Computed values

formula & symmetry & case & theory & nearest-neighbour distance d$_{NN}$ of Au (neighbour: N), charge +2 [Å] & displacement of Au from the lattice site in charge state +2 [Å] & nearest-neighbour distance d$_{NN}$ of Au (neighbour: N), charge +1 [Å] & displacement of Au from the lattice site in charge state +1 [Å] & nearest-neighbour distance d$_{NN}$ of Au (neighbour: N), charge 0 [Å] & displacement of Au from the lattice site in charge state 0 [Å] \\
\hline
Al7BN8 & Cm & Au on Al's site, an ordered alloy, on the 4b site with 4 N neighbours at a mean 1.90 Å & r2SCAN & 2.09 & 0.48 & 2.08 & 0.51 & 2.08 & 0.57 \\